Calculated properties

Fe4Mn3 (space group #107), (100) facet, t_film = 4.9 Å
functional: r²SCAN
density of states within about 0.2 eV of the Fermi level: 1.031 states/eV per atom
spin polarisation near the Fermi level: -14.38 %
largest spin moment on one atom: 3.607 μB

Al5Co6Ti (space group #65), (010) facet, t_film = 18.1 Å
functional: LDA
density of states within about 0.2 eV of the Fermi level: 0.585 states/eV per atom

PdBaAs, (11-20)-oriented film, ≈9-Å-thick layer
functional: HSE
density of states within about 0.2 eV of the Fermi level: 0.363 states/eV per atom

Zn2Ag6Au, (110)-oriented film, thickness ≈ 11 Å, indices referred to the ordered cell, Pd substituted for the outermost Ag
functional: LDA
density of states within about 0.2 eV of the Fermi level: 0.279 states/eV per atom

NiRh2Cs2S4 (space group #69), (110) facet, t_film = 7.6 Å
functional: GGA-PBEsol
density of states within about 0.2 eV of the Fermi level: 0.839 states/eV per atom
spin polarisation near the Fermi level: 11.33 %
largest spin moment on one atom: 0.488 μB

Al (space group #166)
functional: r²SCAN
density of states within about 0.2 eV of the Fermi level: 0.379 states/eV per atom
mean Fermi velocity: 13.02 10⁵ m/s

SnAg4 (space group #87), (110) facet, t_film = 13.8 Å
functional: r²SCAN
density of states within about 0.2 eV of the Fermi level: 0.295 states/eV per atom

Pt8W (space group #139), (001) facet, t_film = 3.9 Å
functional: optPBE-vdW
density of states within about 0.2 eV of the Fermi level: 0.905 states/eV per atom

ReO3 (space group #191), (10-10) facet, t_film = 9.3 Å
functional: r²SCAN
density of states within about 0.2 eV of the Fermi level: 0.292 states/eV per atom

MnCrVSi (space group #216)
functional: r²SCAN
remark: doubtful
density of states within about 0.2 eV of the Fermi level: 0.537 states/eV per atom
mean Fermi velocity: 2.549 10⁵ m/s
spin polarisation near the Fermi level: -99.96 %
largest spin moment on one atom: 1.732 μB

In2Mg (space group #8)
functional: WC
density of states within about 0.2 eV of the Fermi level: 0.432 states/eV per atom

Ga2NiRuCa (space group #119), (100) facet, t_film = 8.3 Å
functional: HSE
density of states within about 0.2 eV of the Fermi level: 0.283 states/eV per atom

Sn3IrLa (space group #107)
functional: rVV10
density of states within about 0.2 eV of the Fermi level: 0.355 states/eV per atom

HfTi3C2N2 (space group P4mm), (110) surface, 8.7 Å film
functional: vdW-DF-C09
density of states within about 0.2 eV of the Fermi level: 0.224 states/eV per atom

InAgKCl6 (space group #5)
functional: LDA
density of states within about 0.2 eV of the Fermi level: 0.603 states/eV per atom

Cu5Mg (space group #155)
functional: r2SCAN+rVV10
density of states within about 0.2 eV of the Fermi level: 0.288 states/eV per atom

Al2ZnCu2 (space group #59)
functional: TM
density of states within about 0.2 eV of the Fermi level: 0.234 states/eV per atom

AlCuPt2 (space group #139)
functional: r²SCAN
density of states within about 0.2 eV of the Fermi level: 0.226 states/eV per atom
mean Fermi velocity: 10.12 10⁵ m/s

Sn2Ca (space group #166), (11-20) facet, t_film = 6.6 Å
functional: r²SCAN
density of states within about 0.2 eV of the Fermi level: 0.847 states/eV per atom

Mg7In2Ga2 (space group C2/m), (100) surface, 6.8 Å film
functional: HSE
density of states within about 0.2 eV of the Fermi level: 0.364 states/eV per atom

Ni2Mo (space group #139), (001) facet, t_film = 21.5 Å
functional: r2SCAN+rVV10
density of states within about 0.2 eV of the Fermi level: 0.992 states/eV per atom

TaZrSi, (001)-oriented film, thickness ≈ 7 Å, indices referred to the ordered cell, Ti substituted for the outermost Zr
functional: HSE03+SOC
density of states within about 0.2 eV of the Fermi level: 0.571 states/eV per atom

CuPdIrTi (space group #216), (110) facet, t_film = 10.7 Å
functional: HSE12s
density of states within about 0.2 eV of the Fermi level: 0.333 states/eV per atom

Sn4AuPt2 (space group #166)
functional: BEEF-vdW
density of states within about 0.2 eV of the Fermi level: 0.337 states/eV per atom

ZnIrLa (space group #187), (11-20) facet, t_film = 6.5 Å
functional: LDA
density of states within about 0.2 eV of the Fermi level: 0.463 states/eV per atom

BaIn4Ge2 (space group P42/mnm), (001) surface, 11.2 Å film
functional: optB88-vdW
density of states within about 0.2 eV of the Fermi level: 0.473 states/eV per atom

BaAl2Si2 (space group I4/mmm), (101) surface, 16.0 Å film
functional: SOGGA
density of states within about 0.2 eV of the Fermi level: 0.302 states/eV per atom

GaAuMg2Sr (space group #107), (100) facet, t_film = 8.9 Å
functional: GGA-PBEsol
density of states within about 0.2 eV of the Fermi level: 0.679 states/eV per atom

ReW2S5Se (space group #8), freestanding sheet, layer number N = 1
functional: LDA (VWN)
density of states within about 0.2 eV of the Fermi level: 0.491 states/eV per atom

CuNi4Co (space group #123), (101) facet, t_film = 9.6 Å
functional: r²SCAN
density of states within about 0.2 eV of the Fermi level: 1.038 states/eV per atom
spin polarisation near the Fermi level: -71.19 %
largest spin moment on one atom: 2.062 μB

Ni3PdB2 (space group #42), (110) facet, t_film = 7.5 Å
functional: r²SCAN
remark: doubtful: the cells may differ in a second way, such as a distortion that only some of them made, so their differences needn't come from the stated change
density of states within about 0.2 eV of the Fermi level: 0.557 states/eV per atom

Ge3Te4 (space group #12)
functional: r²SCAN
density of states within about 0.2 eV of the Fermi level: 0.373 states/eV per atom